1. wurtzite cadmium(II) selenide (10-10) [P63mc], 11.2 Å film: HSE06 calculated smallest direct gap 2.067 eV; vs lab value: bulk CdSe (P63mc): band gap 1.7 eV (bulk)
2. MnP-type nickel monosilicide, As_{Si}, 25% As: PBEsol lattice constant a 5.126 Å, lattice constant b 3.406 Å, lattice constant c 5.630 Å, mean distance from the doped site to its 8 nearest neighbours 2.477 Å, change in volume per atom 4.045 %